First-principles data

We ran DFT-HSE06 on Br6 Cs1 Er1 Pb1 (P312, trigonal) (remark: 4f levels left out) and found that its theoretical fundamental gap including spin–orbit effects is 3.94 eV and its theoretical E_g^dir (with SOC) is 3.94 eV.

When CuMg14AlO16 (P4/mmm) is calculated with GW (G0W0 from r²SCAN), the theoretical fundamental gap including spin–orbit effects is 3.40 eV.